First-principles data

Within r2SCAN+U, BaNpHfO$_6$ (space group P$\bar{3}$1c) is found to have a magnetisation of 0.076 T.

CsNbOBr$_4$ (space group C2) was studied in r2SCAN+rVV10, where its electron density of states mass equals 6.4 m_e, its effective density of conduction states at 300 K equals 4.1e+20 per cm³, its distance to the next conduction band equals 0.66 eV, its hole mass equals 3.3 m_e, its hole density of states mass equals 4.2 m_e and its effective density of valence states at 300 K equals 2.2e+20 per cm³.

Within DFT (r2SCAN), HfZrPt$_4$Al$_2$ (space group P$\bar{6}$m2) is found to have an elastic constant (C11) of 307 GPa, an elastic constant (C12) of 158 GPa, an elastic constant (C13) of 126 GPa, an elastic constant (C33) of 329 GPa and an elastic constant (C44) of 66.4 GPa.

Sc$_2$Mg$_2$Ag$_3$ (space group R$\bar{3}$m) was studied in DFT (r2SCAN), where its interband ε2 (3 eV) equals 11 and its interband ε2 (5 eV) equals 4.6.

Within DFT (r2SCAN), Y$_4$Mg$_5$In (space group C2/m) is found to have a plasma frequency of 2.81 eV, a rms Fermi velocity of 3.67 ×10⁵ m/s, a resistivity times mean free path of 24.9 ×10⁻¹⁶ Ω m², a lowest plasma frequency of 2.65 eV, a highest plasma frequency of 3.09 eV and a resistivity times mean free path along best axis of 22.1 ×10⁻¹⁶ Ω m².

Sr$_2$LaBiO$_6$ (space group C2/m) was studied in DFT (r2SCAN), where its nearest neighbours (Bi–O) equals 2.10 Å, its nearest neighbours (La–O) equals 2.36 Å and its nearest neighbours (Sr–O) equals 2.52 Å.

Within DFT (r2SCAN), BaAu$_{10}$Sb (space group Pmmm) is found to have a plasma frequency of 3.96 eV, a rms Fermi velocity of 6.29 ×10⁵ m/s, a resistivity times mean free path of 21.0 ×10⁻¹⁶ Ω m², a lowest plasma frequency of 3.55 eV, a highest plasma frequency of 4.56 eV and a resistivity times mean free path along best axis of 16.1 ×10⁻¹⁶ Ω m².

Within r2SCAN+U, Li4CoFe3(PO4)4 (space group Pm) is found to have a nearest neighbours (P–O) of 1.52 Å, a nearest neighbours (Co–O) of 2.06 Å, a nearest neighbours (Fe–O) of 2.06 Å and a nearest neighbours (Li–O) of 2.07 Å.

HfRh$_4$Zn$_3$ (space group P4/mmm) was studied in DFT (r2SCAN) (remark: metallic, and in good metals electrons carry most of the heat), where its bulk over shear modulus equals 2.35, its longitudinal sound speed equals 5.18 km/s, its transverse sound speed equals 2.70 km/s, its mean sound speed equals 3.02 km/s, its Debye temperature equals 371 K and its minimum lattice thermal conductivity equals 1.0 W/(m K).

BaYMg2Au4 (space group R-3m) was studied in DFT (r2SCAN), where its bulk modulus equals 60 GPa.

Zr$_6$Bi$_2$P (space group P$\bar{6}$2m) was studied in DFT (r2SCAN), where its elastic constant (C11) equals 176 GPa, its elastic constant (C12) equals 89.8 GPa, its elastic constant (C13) equals 78.0 GPa, its elastic constant (C33) equals 174 GPa and its elastic constant (C44) equals 67.8 GPa.

AlCm$_3$S$_6$ (space group Cmc2$_1$) was studied in r2SCAN shifted to the HSE06 gap, where its onset of direct absorption at 1 per μm equals 3.30 eV, its theoretical onset above band gap equals 0.22 eV, its onset of direct absorption at 10 per μm equals 3.58 eV, its direct absorption at 589 nm equals 0.00 per μm and its efficiency of an ideal solar cell 0.5 μm thick by direct absorption equals 2.4 %.

Ba$_4$Pt$_2$In$_3$ (space group C2/m) was studied in DFT (r2SCAN), where its interband ε2 (3 eV) equals 7.3 and its interband ε2 (5 eV) equals 3.9.

Sr$_3$Pd$_2$Au$_2$Ge$_4$ (space group Immm) was studied in DFT (r2SCAN), where its plasma frequency equals 3.76 eV, its rms Fermi velocity equals 4.80 ×10⁵ m/s, its resistivity times mean free path equals 18.2 ×10⁻¹⁶ Ω m², its lowest plasma frequency equals 2.42 eV, its highest plasma frequency equals 4.32 eV and its resistivity times mean free path along best axis equals 13.9 ×10⁻¹⁶ Ω m².

Within r2SCAN+rVV10, C11H16ClNO2 (space group P-1) is found to have an elastic constant (C24) of -1.4 GPa, an elastic constant (C25) of 0.4 GPa, an elastic constant (C26) of -3.7 GPa, an elastic constant (C34) of 0.3 GPa, an elastic constant (C35) of 1.4 GPa and an elastic constant (C36) of -4.3 GPa.

BaRuZnGa$_2$ (space group P4/mmm) was studied in DFT (r2SCAN), where its quadrupole coupling size (Ru) equals 15.2 MHz, its highest NQR line (Ru) equals 4.56 MHz, its field gradient Vzz (Zn) equals -13.8 ×10²¹ V/m², its field gradient's asymmetry (Zn) equals 0.00, its quadrupole coupling size (Zn) equals 40.8 MHz and its highest NQR line (Zn) equals 12.2 MHz.

Cu3Ag (space group Pmmm) was studied in DFT (r2SCAN), where its reflectance (450 nm) equals 59 %, its reflectance (550 nm) equals 67 %, its reflectance (633 nm) equals 77 % and its reflectance (650 nm) equals 80 %.

Within DFT (r2SCAN), Hf$_3$NiRhPdAl$_3$ (space group P$\bar{6}$) is found to have a states at the Fermi level per eV per atom of its element (Hf 5d) of 0.42, a states at the Fermi level per eV per atom of its element (Ni 3d) of 0.21, a states at the Fermi level per eV per atom of its element (Rh 4d) of 0.24, a states at the Fermi level per eV per atom of its element (Pd 4d) of 0.12 and a states at the Fermi level per eV per atom of its element (Al 3p) of 0.18.

Within DFT (r2SCAN), SrPd$_3$Cu$_2$ (space group P6/mmm) is found to have an absorption of a small sphere in water (400 to 700 nm) of 17 μm²/μm³ and an absorption of a small sphere in water (700 to 1350 nm) of 4.1 μm²/μm³.

Fe$_3$GaN (space group Cmcm) was studied in DFT (r2SCAN), where its energy of formation equals -0.04 eV per atom.

Within r2SCAN+rVV10, C$_{15}$H$_8$N$_2$OS (space group P2$_1$) is found to have a volume of 10.8 Å³ per atom.

BaPbZn2F8 (space group I-4) was studied in DFT (r2SCAN), where its energy above hull equals 46 meV/atom, its cohesive energy equals 4.19 eV/atom, its density equals 5.51 g/cm³ and its formation energy with spin-orbit coupling equals -2.921 eV/atom.

Within DFT (r2SCAN), V$_5$Zn (space group Cmmm) is found to have a bulk modulus of 131 GPa.

CsWBr$_6$ (cesium hexabromotungstate(V)) (space group R3m) was studied in hybrid DFT (HSE06), where its sizes of the largest moments within atomic spheres (W) equals 0.68 μB.